amorphous SiO2 with 4.1 OH/nm², band of the Si-O stretch of OH bonded to Si (mixed with the Si-O stretch of O bonded to Ru and Si; the highest in wavenumber of 3 such; one mode per cell) at the reacting site after the step O-H* + O-Ru(C5H5)* → (O)2Ru* + CpH (earlier: RuCp2 binds at O-H and loses Cp as CpH), simulation cell of 1.5 nm² by r2SCAN+rVV10 (remark: not checked against measurements; one small patch, and a learned potential made the glass; the product may have lower forms) → infrared band strength per cell for out-of-plane polarisation 4.9 km/mol